First-principles data

* amorphous SiO2 with 4.1 OH per nm², etch step (*O)2SiF2 + HF(g) → (*O)SiF3 + *OH (HF breaking the Si-O back bond), at a site where one Si atom starts bonded to F at 1.58, F at 1.58, O at 1.59, O at 1.61 Å, 1.45 nm² cell: r2SCAN+rVV10 (remark: one patch of a glass that a learned potential made; one site of one small amorphous model; the surface is metastable, as it has a lower form) new Si–F bond length in the product 1.58 angstrom, new O–H bond length in the product 0.96 angstrom
* Si(110), with one F on each top Si atom, etch step (*Si)SiF3 → *SiF + SiF2(g) (SiF2 leaving; once the site has reacted with 2 F2), 1.25 nm² cell: r2SCAN+rVV10 (remark: may include the relief of strain in an etched pit) new Si-F bond length in the product 1.62 angstrom